Simulation summary

Task: estimate the GGA-PBEsol result for AlIn3ScTe6Y (No. 5) (C2 order with 40% unlike pairs).
Answer: volume 29.6 Å^3/atom

When Ba2Si3O8 (P21/c) is measured, the formation enthalpy is -1000.2 kcal/mol (298 K).
Task: estimate the MACE-MPA-0 (machine-learned potential) result for dibarium trisilicate (Ba2Si3O8) (No. 12).
Answer: ΔHf -2.85 eV/atom

Q: What does HSE give for CuP2Zr6 (No. 189)?
A: The volume is 18.8 Å^3/atom.

Task: estimate the r²SCAN result for Sr4MgS5 (I4/mmm).
Answer: ΔHf -2.22 eV/atom